{"compound": "a shorted capacitor of tetragonal (P4mm) PbTiO3 (001) between RuO2-ended SrRuO3(001) electrodes", "system": "17 cation planes thick, ending in PbO, cubic perovskite SrRuO3 strained to fit the film, abrupt single-domain model, with Ca in place of all the outermost cations at its top interface, polarized toward the top interface, at the interface that the polarization points away from", "method": "r²SCAN+rVV10", "remark": "not checked against measurements", "N_contacts/A for O(film)–Ru(electrode) [per nm²]": 6.6, "shortest distance from a film oxygen atom to an electrode ruthenium atom [Å]": 1.94, "average length of interfacial contacts between O atoms of the film and Ru atoms of the electrode [Å]": 1.94}